DFT results

Formula, Symmetry, System, Theory, Remark, Formation energy [eV/atom], experimental value
ThNiPb, P-62m, -, r2SCAN, -, -0.39, -
CaPbTi2O5S, Amm2, -, PBE, -, -2.45, -
Pb2HfTiO6, "I4/m, No. 87", -, r2SCAN, -, -2.70, -
GeSi4C5, P3m1, -, MACE-MPA-0 (machine-learned potential), -, -0.13, -
Cd8S5Se3, "P3m1, No. 156", -, PBEsol, -, -0.61, -
CaSn2O5, "Cmcm, No. 63", -, LDA, -, -2.35, -
KLaTiO4, P4/nmm, -, LDA, doubtful: it includes the strain energy of another functional's geometry, -3.32, -
NbTa2O6, "P-3m1, No. 164", -, PBE, -, -2.30, -
Ge4SeTe3, C2/m, -, PET-OMAD-S (machine-learned potential), -, -0.12, -
AlB4N3As2, "Cm, No. 8", -, rev-vdW-DF2, -, -0.33, -
Zn5S3SeTe, "C222_1, No. 20", -, PBEsol, -, -0.68, -
Y2Sc3GaN6, P3m1, -, RPBE, doubtful: it includes the strain energy of another functional's geometry, -1.28, -
Mo2SeTe3, -, 2D form, r2SCAN, doubtful: it includes the strain energy of another functional's geometry, -0.40, -
Nb3W3Al2, "R32, No. 155", -, PET-OMAD-S (machine-learned potential), -, -0.10, -
B1 calcium selenide, -, -, MS2, -, -2.14, "formation enthalpy -88 kcal/mol, or -1.91 eV/atom (298 K)"
patrónite (vanadium tetrasulfide), -, -, LDA, -, -0.80, -